Crystal & Symmetry & Functional & Result \\
\hline
Rb3KAg2H6 & P-3m1 & r2SCAN & number of 4p electrons per rubidium atom in filled states 6.0; Rb 4p-band center vs. VBM (occupied states) -10.92 eV; number of 3p electrons per potassium atom in filled states 6.0; K 3p-band center vs. VBM (occupied states) -13.33 eV; number of 4d electrons per silver atom in filled states 9.9; Ag 4d-band center vs. VBM (occupied states) -3.12 eV \\
Rb2K2HgAs2 & R-3m & HSE06 & theoretical electronic band gap 1.3 eV \\
LaCoRhGe$_{2}$ & I-4m2 & r2SCAN & net magnetic moment μ 0.0 μB/atom \\
RbPbFeBr5 & C2/c & r2SCAN+U+rVV10 & effective electron mass at 4° to the a direction 8.5 m₀; electron m* (∥ b) 9.1 m₀; electron effective mass at 4° from the normal to the ab plane 23 m₀ \\